First-principles data

LiScSe2 (P3m1) | HSE06's gap, shifted by Allen-Heine-Cardona theory (PBEsol) and a learned potential's expansion (of a structure that only it relaxed) | computed band gap at 300 K 2.31 eV